DFT results

## monoclinic ZrO2 in P2_1/c, germanium atom occupying a zirconium lattice site neighboring a germanium atom occupying a zirconium lattice site, charge +1, spin 1/2, about Ci symmetry, nucleus: Zr with 7 O at 2.04 to 2.29 Å, 4.81 Å from the atom with the most spin, mean of 2 alike
HSE06 results
quadrupole interaction constant eQV_zz/h for zirconium-91: 33.1 MHz
EFG asymmetry (V_xx − V_yy)/V_zz: 0.40
Voronoi spin population of the atom: 0.000 electrons

## HfZrO4 in Pc, Al on Hf's site next to W on Hf's site, polar orthorhombic phase, Hf and Zr in alternate (001) planes, charge -2, spin 3/2, about C1 symmetry, nucleus: Zr with 7 O at 2.04 to 2.24 Å, 3.39 Å from the atom with the most spin
DD-PBE0 on HSE06 geometries results
remark: not checked against measurements
quadrupole interaction constant eQV_zz/h for zirconium-91: 16.3 MHz